Formula  Method  Shortest adatom–W bond length at the global-minimum site [Å]  Vertical distance above the outermost atom of the clean surface, at the minimum-energy site [Å]  Bader charge q in the most favorable site [e]  Size of the adatom's Hirshfeld spin moment at its lowest-energy binding site [μ_B]
a single Bi adatom on W(211)  PBEsol  2.91  1.61  -0.21  0.00